First-principles data

Within r2SCAN+rVV10, the 2-cation-layer free-standing (100) slab of α-PbO2-structured TiO2 (Pbcn) (indexed with a = 4.5 Å, b = 5.5 Å, c = 4.9 Å, no adsorbates) (remark: not checked against measurements; the film left that phase as it relaxed, and what it became depends on the search) is found to have a mean cation–anion bond length in cation layer 1 (numbered from the surface, average of the two faces) of 1.854 angstrom.
the gas-phase reaction PhEt → cyclo[C(CH2)CHCHCHCHCH] + CH3 (PhEt: ethylbenzene) was studied in ωB97M(2)//PBE0-D3(BJ), where its ΔrH(298 K) equals 333.6 kJ/mol.
gallium mononitride (GaN) (P63mc, no. 186) (wurtzite, [2-1-10] tension at a fixed hydrostatic pressure of 4 GPa, other stress components relaxed, stress and strain relative to the hydrostatic state) was studied in r2SCAN, where its tensile stress (true) at 26.2% extension equals 38.6 GPa.
Ge at the Ti position (Ge_Ti) in tetragonal lead(II) titanate was studied in r2SCAN with HSE06 band edges (remark: a further charge may be stable), where its only stable charge state equals 0.00 e.